First-principles data

Formula & Symmetry & System & Method & Result \\
\hline
Zr3CN2(010) & Immm & film thickness 4.6 Å & GGA-PBE & work function Φ 2.40 eV \\
Ti5VO10 & Amm2 & N at the O position (site 1 of 6), 5% N-doped & r²SCAN & mean density of states in a window of roughly ±0.4 eV centred on E_F 0.400 states/eV per atom; spin polarisation of the electronic states near the Fermi level 53.52 %; total spin magnetic moment of the cell 6.975 μ_B; largest on-site spin moment 1.693 μ_B \\
ordered W0.5Mo0.5 & Cmmm & - & GGA-PBEsol & ΔH_f 0.00 eV/atom \\
Ti2CoCu & P21/m & - & EAM (force field) & K_0 118 GPa \\